DFT results

tetragonal HfLi₂MgO₄ [I4̄m2, tetragonal] by r2SCAN meta-GGA -> formation energy -3.0 eV per atom
rhombohedral LiO₁₂Pu₃Tl₂ [R3̄m, rhombohedral] by r2SCAN meta-GGA -> ab-plane hole mass 2.4 m0, hole eff. mass (c direction) 3.9 m0
tetragonal Ag₆Ge₂Y [P4/mmm, tetragonal] by r2SCAN meta-GGA -> Fermi-level density of states 0.31 per eV per atom
RbPbBiBr6 [P-31c] by r²SCAN+rVV10 -> centre of gravity of the occupied Bi 6s states with respect to the top of the valence band -9.26 eV, Bi 6p orbital occupancy per atom 2.0, Br 4p orbital occupancy per atom 5.4, centre of gravity of the occupied Br 4p states with respect to the top of the valence band -1.35 eV